Formula  Case  Theory  Remark  Surface stress along the 4.95 Å cell edge (tensile positive) [N/m]  Tension-positive surface stress at right angles to the cell's 4.95 Å side [N/m]  Absolute shear surface stress along the 4.95 Å lattice vector [N/m]
unsupported 5-cation-layer Hf0.5Zr0.5O2 (011) slab cleaved from the centrosymmetric orthorhombic Pbcn phase  Miller indices referred to a 4.9 × 5.7 × 5.2 Å cell, alternating Hf and Zr planes, clean surface  r2SCAN+rVV10  not checked against measurements; it may have no barrier to the lower form; only metastable  0.45  -0.13  0.05